## BaSm<sub>2</sub>PdO<sub>5</sub>(101) (space group P4/mbm, No. 127)
DFT-r2SCAN results
surface energy: 1.32 J/m2

## AcUO<sub>4</sub> (space group P4/mmm, No. 123)
DFT-r2SCAN results
remark: the magnetic order is undecided
largest atomic moment: 0.99 μB
magnetisation: 0.13 T
size of the spin polarisation at Fermi level: 100 %
lead of parallel spins over the best other order: 0.0 meV per magnetic atom